First-principles data

calcium dioxide (#15) (biaxial ε∥ = -4.5%, (001) plane) was studied in r2SCAN, where its longest Ca–X distance (X = first-shell neighbor) equals 2.383 angstrom and its strain perpendicular to the (001) plane equals 3.296 %. CaO3 (#41) (biaxial ε∥ = +1%, (001) plane) was studied in r2SCAN, where its longest Ca–X distance (X = first-shell neighbor) equals 3.077 angstrom and its strain perpendicular to the (001) plane equals -0.956 %. Within r2SCAN, CaScZn4 (#47) (biaxial ε∥ = +2%, (001) plane) is found to have a longest Ca–X distance (X = first-shell neighbor) of 3.405 angstrom and a strain perpendicular to the (001) plane of -1.028 %. Within HSE06, CaMgSSe (#38) is found to have a longest Ca–X distance (X = first-shell neighbor) of 3.066 angstrom.